Simulation summary

Pd₃P (No. 62) by PBEsol, harmonic → lowest Γ-point optical phonon frequency (PBEsol, negative if imaginary) 30 cm^-1, highest zone-centre vibrational frequency in PBEsol neglecting LO–TO splitting 418 cm^-1, PBEsol frequency of the softest cell-doubling mode (negative values denote imaginary modes) 34 cm^-1, largest imaginary phonon frequency from PBEsol (shown as negative, 0 if none) 0 cm^-1, maximum phonon frequency (PBEsol) 418 cm^-1, mean vibrational frequency calculated with the PBEsol functional 174 cm^-1
AuErBaSe₃ (No. 63) by PBEsol, harmonic → lowest Γ-point optical phonon frequency (PBEsol, negative if imaginary) 5 cm^-1, highest zone-centre vibrational frequency in PBEsol neglecting LO–TO splitting 186 cm^-1, PBEsol frequency of the softest cell-doubling mode (negative values denote imaginary modes) -13 cm^-1, largest imaginary phonon frequency from PBEsol (shown as negative, 0 if none) -13 cm^-1, maximum phonon frequency (PBEsol) 189 cm^-1
B2 CuY by PBEsol, harmonic → lowest Γ-point optical phonon frequency (PBEsol, negative if imaginary) 147 cm^-1, highest zone-centre vibrational frequency in PBEsol neglecting LO–TO splitting 147 cm^-1, PBEsol frequency of the softest cell-doubling mode (negative values denote imaginary modes) 34 cm^-1, largest imaginary phonon frequency from PBEsol (shown as negative, 0 if none) 0 cm^-1, maximum phonon frequency (PBEsol) 171 cm^-1, mean vibrational frequency calculated with the PBEsol functional 110 cm^-1